{"compound": "pristine (010) facet of Pnma NiSi (smallest lattice constant b)", "system": "Co atom (bonded to 4 C and Co) of intact adsorbed dicobalt hexacarbonyl tert-butylacetylene, adsorbate coverage of 0.44 per nm²", "method": "PBEsol ΔSCF on r2SCAN+rVV10 geometries", "remark": "not checked against measurements; the thin slab distorts; the surface is metastable, as it has a lower form; partly dissociated, with a bond stretched by over 18%; a bond of the surface opens; less sure for a transition metal in a compound", "core-level Co 2p3/2 binding-energy shift (relative to Co bonded to 5 C and Co in gaseous CCTBA, after adding the adsorbate-free surface's work function) [eV]": -2.38}